Computed values

4-layer MoSe2 with AbA BcB CaC BcB stacking, registry given bottom first, anions in caps; rev-vdW-DF2 (remark: not checked against measurements); Ev vs. top-surface vacuum level -5.212 eV; conduction-band minimum (CBM) measured from the upper-surface vacuum level -4.277 eV
InAs [#216], anti-phase boundary on the (110) plane, periodic faults 30 Å apart, after lateral sliding from ideal registry, at −3% strain along the plane normal, accounting for work done against the constant load; HSE06 on r²SCAN geometries (remark: not checked against measurements; the cell has little or no gap; a shift away from the gap comes only from the repetition); theoretical decrease in band gap 0.229 eV; VBM shift relative to the perfect crystal 0.251 eV; conduction-band-edge shift with respect to the defect-free crystal, ΔE_CBM 0.022 eV
a-In-Ga-Zn-O (In:Ga:Zn = 5:1:6) containing an H_i defect, site-averaged; HISS (remark: a learned potential made the glass; not checked against measurements; some of its traps are shallow in r2SCAN, and may ionise in a larger cell); trap depth Ec − Et (+1/-1) -0.53 eV; E_CBM − ε(+1/-1), with any energy-lowering hop made in each charge state -0.52 eV
AlH(CH3)I(ads) → AlHI(ads) + CH3(ads) on γ-TiAl(110) with Al termination; harmonic transition-state theory on RPBE//rev-vdW-DF2; log10(kf/s⁻¹) at 200 °C 8.2; log10(kf/s⁻¹) at 300 °C 8.9; log10(kf/s⁻¹) at 400 °C 9.4; log10 of the reverse reaction rate per site in s⁻¹ at unit coverages and 300 °C 10.7; log10 of the reactive sticking coefficient at 300 °C 0.0
alpha-Al2O3 [#167], Al vacancy adjacent to a Si atom occupying an Al lattice site, global-minimum configuration found for each charge state; HSE06 (remark: not checked against measurements); lowest principal value of the elastic dipole tensor for q = -2, EF = E_VBM (positive = expansive) -2.9 eV; intermediate principal value of the force dipole tensor (elastic dipole, positive for dilation of the crystal) in the -2 charge state, EF at the valence band top 3.4 eV; maximum eigenvalue of the elastic dipole tensor Pij for q = -2 and EF = E_VBM (positive = expansive) 3.4 eV
Cl-for-Si substitution at the (101) twin interface in MnP-type NiSi, solute at its minimum-energy site, area per solute 1.01 nm²; r²SCAN; distance from the Cl solute to the nearest Ni atom 2.24 Å; distance from the Cl solute to the nearest Si atom 3.03 Å; Bader charge on the Cl solute atom -0.54 e; Voronoi volume of the Cl solute 15.0 Å³
wurtzite AlN with In on 4.17% of the cation sites and Lu on 4.17% of the cation sites, stress-free, one quasi-random Al44In2Lu2N48 cell; r²SCAN+rVV10 (remark: this method missed its lab check); ordinary component of the high-frequency dielectric tensor, E ⊥ c 4.40; εzz^∞ (z ∥ c) 4.59
InGaZnO4 [#10], W atom occupying an In lattice site, Ga and Zn ordered in rows, charge +3, on the In site with 6 O at 2.15 to 2.21 Å, atom: In with 7 O at 2.09 to 2.55 Å, 3.4 Å from the defect; r²SCAN; net Bader charge on In in the ground state 1.94 e; In Bader charge variation ΔQ with respect to the perfect lattice 0.00 e
CoSi [P213], (301) surface, outer planes as cut: Co/Si/Si/Si2 at depths of 0.0/0.3/0.4/0.6 Å; rev-vdW-DF2 (remark: not checked against measurements); surface formation energy (at mid-range chemical potentials) 2.52 J/m2; surface formation energy (Si-poor limit) 2.63 J/m2; surface formation energy (Si-rich limit) 2.41 J/m2
wurtzite Al0.75Sc0.25N alloyed with Ca at 4.17% of the metal sites and O at 4.17% of the non-metal sites, no applied stress, one SQS realization with cell contents Al34Sc12Ca2N46O2; r²SCAN+rVV10; mean in-plane Born effective charge of N (plane normal to c) -2.71 e; Z*33(N), mean, with axis 3 along c -2.85 e; mean in-plane Born effective charge of O (plane normal to c) -2.26 e; Z*33(O), mean, with axis 3 along c -2.43 e
bare Cu(111), surface Cu atom (bonded to 9 Cu, and to C of the adsorbate; 0.1 Å above the adsorbate-free surface's top heavy atom; one of 3 alike) beside reacted tricarbonyl(1,3-cyclohexadiene)ruthenium (split into C8H8O2Ru (on Cu) and CO (on Cu)), coverage 1.14 per nm²; RPBE ΔSCF on r²SCAN+rVV10 geometries (remark: its lab check passed, but had no case like this; other products may be lower); Cu 2p3/2 BE (vs. EF, one-point calibration to experiment) 933.01 eV; EB(Cu 2p3/2) − EB(substrate Cu 2p3/2) 0.20 eV
(110) surface of molybdenum with a 2×1 superstructure of oxygen in threefold hollows at half-monolayer coverage, N atom (bonded to 2 C and Si, and to Mo of the surface; one of 2 alike) of intact adsorbed SiMe2(NMe2)2, 0.89 nm⁻² coverage; r²SCAN ΔSCF on r²SCAN+rVV10 geometries (remark: its lab check passed, but had no case like this); N 1s BE (vs. EF, one-point calibration to experiment) 398.61 eV
amorphous In-Ga-Zn oxide (In:Ga:Zn = 1:1:2), Zn atom (neighbours O at 1.95, 1.98 and 2.07 Å; H at 1.58 Å; nearest metal Zn at 2.81 Å; 1.58 Å from the defect) at an O vacancy holding one H (charge -1; as H on metal; the missing O was bonded to 1 In and 2 Zn; nearest metals Zn at 1.6 Å, Zn at 1.9 Å, In at 2.0 Å, Zn at 3.0 Å and Zn at 3.1 Å); HSE06 on r²SCAN geometries (remark: such values missed their lab check; a learned potential made the glass; it may ionize in a larger cell; metals trap two of the electrons, and in HSE06 such forms are almost never as stable as charge +1); ⁶⁷Zn quadrupole coupling C_Q (eQV_zz/h) -25.2 MHz; quadrupolar asymmetry parameter ηQ 0.63
Al(C2H5)2Cl adsorbate on Al3Ti(110), Al-terminated; r²SCAN+rVV10//rev-vdW-DF2 (remark: the same calculation in rev-vdW-DF2 missed its lab check; some starts fell apart, so it may be short-lived); adsorbate binding energy (negative = attractive) -1.33 eV; reaction energy to form it from solid aluminum and gaseous CH4, HCl and H2 0.68 eV
the gas-phase dissociative electron attachment e⁻ + AuH → Au + H⁻; PBE0-D3(BJ)//ωB97X-D3(BJ) (remark: not checked against measurements); thermodynamic energy threshold E_thr at 0 K 2.36 eV
wurtzite Al0.75Sc0.25N co-doped with Mg (8.33% of cation sites) and Zr (8.33% of cation sites), cell and ions relaxed to zero stress, one Al28Sc12Zr4Mg4N48 SQS cell, single ferroelectric domain; HSE06 (remark: not checked against measurements); piezoelectric coefficient e33 2.78 C/m²; piezoelectric coefficient e31 -0.74 C/m²; piezoelectric coefficient e15 -0.25 C/m²; e31,f piezoelectric coefficient of a substrate-clamped film -2.70 C/m²
cleavage of the GeF2–Br bond in gas-phase GeF2Br; ωB97M-V//ωB97X-D3(BJ) (remark: not checked against measurements); BDE(0 K) 0.94 eV
the gas-phase ion-pair formation e⁻ + AlCl(NH3) → AlCl⁻ + NH3⁺ + e⁻; CCSD(T)//ωB97X-D3(BJ) (remark: not checked against measurements); thermodynamic energy threshold E_thr at 0 K 10.43 eV
H2O on clean Ge(100)-p(2×2) with buckled dimers, 0.78 intact molecules per nm²; HSE06-D3//r²SCAN+rVV10 (remark: the same calculation in r2SCAN+rVV10 missed its lab check); electronic adsorption energy ΔE_ads, exothermic negative -0.57 eV
wurtzite GaN doped with 8.33% Sb on the cation sites, no applied stress, one SQS realization with cell contents Ga44Sb4N48; r²SCAN+rVV10 (remark: not checked against measurements); kt^2 0.1 %
N in place of one Sc atom 2.6 Å below the Al/Sc-terminated Al3Sc(111) surface, N relaxes off the site; rev-vdW-DF2; signed vertical distance of N above the clean slab's top atoms -3.71 Å; N off-centering distance 1.95 Å; nearest N–Al separation 1.97 Å; nearest N–Sc separation 2.21 Å; AIM atomic charge q_N -2.51 e; maximum host-atom displacement 0.16 Å
amorphous HfO2 with 6.7 OH/nm², FC6H4NH2 adsorbed, slab cell with a surface area of 1.19 nm²; transition-state theory on HSE06-D3(BJ)//r²SCAN+rVV10 (remark: not checked against measurements; one patch of a glass that a learned potential made); activation energy of non-dissociative desorption at 250 °C (Arrhenius) 1.42 eV; base-10 logarithm of the rate constant for desorption of the intact molecule in s⁻¹ at 150 °C 1.5; base-10 logarithm of the rate constant for desorption of the intact molecule in s⁻¹ at 250 °C 4.8; base-10 logarithm of the rate constant for desorption of the intact molecule in s⁻¹ at 350 °C 6.9; base-10 logarithm of the rate constant for desorption of the intact molecule in s⁻¹ at 450 °C 8.5
CoCp2 adsorbed on α-cristobalite SiO2(101) with 4.9 Si-CH3 per nm², 0.61 intact molecules per nm²; RPBE-D3//r²SCAN+rVV10 (remark: not checked against measurements); electronic adsorption energy ΔE_ads, exothermic negative -0.51 eV
freestanding ZrO2 membrane with (010) faces and 5 cation layers, derived from the monoclinic P21/c polymorph, nothing adsorbed on either face; HSE06 on r²SCAN+rVV10 geometries (remark: this method missed its lab check; it may have no barrier to the lower form; only metastable; the k-mesh can miss a band edge); ionization energy from the bulk VBM at the surface with the higher vacuum level 8.84 eV; ionization energy from the bulk VBM at the surface with the lower vacuum level 8.71 eV